{"formula": "CuVO2", "sg": "R-3m", "xc": "r²SCAN", "calculated bandgap energy [eV]": 0.24}
{"formula": "MgPtBe4", "sg": "F-43m", "xc": "r²SCAN", "density [g/cm^3]": 6.96, "cohesive energy per atom [eV per atom]": 4.26}
{"formula": "NbAl15C8", "sg": "P3m1", "xc": "HSE06", "calculated bandgap energy [eV]": 0.00}
{"formula": "MnCo4Ge6", "sg": "P-3m1", "xc": "r²SCAN", "mean atomic volume [Å³ per atom]": 14.0}
{"formula": "Hf4ZrN5", "sg": "I4/m", "xc": "the RPA on the rivals' mixture (on r2SCAN's orbitals)", "RPA energy relative to competing phases [meV per atom]": 40}
{"formula": "rock-salt LaSb", "case": "(100) surface plane", "xc": "r2SCAN+rVV10", "E_vac − EF [eV]": 3.91}
{"formula": "GeSi2S6", "sg": "C2/c", "xc": "r2SCAN+rVV10", "density [g/cm^3]": 2.67, "formation energy with respect to competing phases [meV per atom]": 52, "cohesive energy per atom [eV per atom]": 4.16}
{"formula": "MoPt3Si4", "sg": "Pnma", "case": "interstitial helium atom (He_i)", "xc": "r²SCAN", "binding energy (BE) of one additional He atom [eV]": -2.96, "relaxation volume of one He interstitial [Å^3]": 5.5, "change in total magnetic moment of the cell on adding one He atom [μ_B]": 0.00}